Simulation summary

Formula & Case & Theory & Remark & Result \\
\hline
substitutional aluminum on an titanium site in a-Ti$_{35}$Al$_{15}$N$_{50}$ & averaged over sites & PBEsol on r²SCAN geometries & not checked against measurements; a learned potential made the glass; some hops end in hardly any well; sites were chosen for an easy hop of the host's atom & energy barrier for hopping into an adjacent Ti vacancy 0.40 eV; vacancy-hop activation energy relative to Ti self-diffusion (migration barrier difference minus binding energy) -0.35 eV \\
substitutional beryllium on an titanium site in a-Ti$_{42}$C$_{17}$N$_{41}$ & averaged over sites & RPBE on r²SCAN geometries & not checked against measurements; a learned potential made the glass; sites were chosen for an easy hop of the host's atom & energy barrier for hopping into an adjacent Ti vacancy 0.81 eV \\
Ru on Ti's site in amorphous Ti35Al15N50 & mean over sites & PBEsol on r²SCAN geometries & not checked against measurements; a learned potential made the glass; some hops don't start from their lowest state; sites were chosen for an easy hop of the host's atom & energy barrier for hopping into an adjacent Ti vacancy 0.58 eV \\
substitutional silver on an titanium site in a-Ti$_{42}$C$_{17}$N$_{41}$ & averaged over sites & RPBE on r²SCAN geometries & not checked against measurements; a learned potential made the glass; only 1 site gave a value; sites were chosen for an easy hop of the host's atom & energy barrier for hopping into an adjacent Ti vacancy 0.34 eV \\
substitutional iridium on an titanium site in a-TiSi & averaged over sites & r²SCAN & not checked against measurements; a learned potential made the glass; sites were chosen for an easy hop of the host's atom & energy barrier for hopping into an adjacent Ti vacancy 0.77 eV \\
substitutional magnesium on an titanium site in a-Ti$_{42}$C$_{17}$N$_{41}$ & averaged over sites & r²SCAN & not checked against measurements; a learned potential made the glass; sites were chosen for an easy hop of the host's atom & energy barrier for hopping into an adjacent Ti vacancy 0.49 eV \\
substitutional iridium on an titanium site in a-TiB$_2$ & averaged over sites & RPBE on r²SCAN geometries & not checked against measurements; a learned potential made the glass; sites were chosen for an easy hop of the host's atom & energy barrier for hopping into an adjacent Ti vacancy 1.29 eV \\
substitutional silver on an titanium site in a-Ti$_{42}$Si$_8$N$_{50}$ & averaged over sites & r²SCAN & not checked against measurements; a learned potential made the glass; sites were chosen for an easy hop of the host's atom & energy barrier for hopping into an adjacent Ti vacancy 0.28 eV \\
substitutional copper on an titanium site in a-TiN & averaged over sites & PBEsol on r²SCAN geometries & not checked against measurements; a learned potential made the glass; only 2 sites gave a value; sites were chosen for an easy hop of the host's atom & energy barrier for hopping into an adjacent Ti vacancy 0.22 eV; vacancy-hop activation energy relative to Ti self-diffusion (migration barrier difference minus binding energy) -0.92 eV \\
substitutional iridium on an titanium site in a-TiN & averaged over sites & PBEsol on r²SCAN geometries & not checked against measurements; a learned potential made the glass; some hops don't start from their lowest state; sites were chosen for an easy hop of the host's atom & energy barrier for hopping into an adjacent Ti vacancy 0.62 eV \\
Sn on Ti's site in amorphous TiN & mean over sites & PBEsol on r²SCAN geometries & not checked against measurements; a learned potential made the glass; sites were chosen for an easy hop of the host's atom & energy barrier for hopping into an adjacent Ti vacancy 0.69 eV \\
substitutional yttrium on an titanium site in a-Ti$_{42}$C$_{17}$N$_{41}$ & averaged over sites & RPBE on r²SCAN geometries & not checked against measurements; a learned potential made the glass; some hops end in hardly any well; sites were chosen for an easy hop of the host's atom & energy barrier for hopping into an adjacent Ti vacancy 0.61 eV \\
substitutional copper on an titanium site in a-Ti$_{42}$C$_{17}$N$_{41}$ & averaged over sites & r²SCAN & not checked against measurements; a learned potential made the glass; some hops end in hardly any well; sites were chosen for an easy hop of the host's atom & energy barrier for hopping into an adjacent Ti vacancy 0.66 eV \\
substitutional zinc on an titanium site in a-Ti$_{42}$C$_{17}$N$_{41}$ & averaged over sites & PBEsol on r²SCAN geometries & not checked against measurements; a learned potential made the glass; some hops end in hardly any well; other atoms move most in some hops; sites were chosen for an easy hop of the host's atom & energy barrier for hopping into an adjacent Ti vacancy 0.39 eV \\
Cu on Ti's site in amorphous TiB2 & mean over sites & r²SCAN & not checked against measurements; a learned potential made the glass; sites were chosen for an easy hop of the host's atom & energy barrier for hopping into an adjacent Ti vacancy 0.48 eV \\
W on Ti's site in amorphous Ti47N33O20 & mean over sites & r²SCAN & not checked against measurements; a learned potential made the glass; the electronic state varies in some hops; sites were chosen for an easy hop of the host's atom & energy barrier for hopping into an adjacent Ti vacancy 1.51 eV; vacancy-hop activation energy relative to Ti self-diffusion (migration barrier difference minus binding energy) 0.91 eV \\
substitutional aluminum on an titanium site in a-Ti$_{42}$Si$_8$N$_{50}$ & averaged over sites & PBEsol on r²SCAN geometries & not checked against measurements; a learned potential made the glass; sites were chosen for an easy hop of the host's atom & energy barrier for hopping into an adjacent Ti vacancy 0.74 eV \\
substitutional iridium on an titanium site in a-Ti$_{35}$Al$_{15}$N$_{50}$ & averaged over sites & PBEsol on r²SCAN geometries & not checked against measurements; a learned potential made the glass; some hops don't start from their lowest state; sites were chosen for an easy hop of the host's atom & energy barrier for hopping into an adjacent Ti vacancy 0.49 eV \\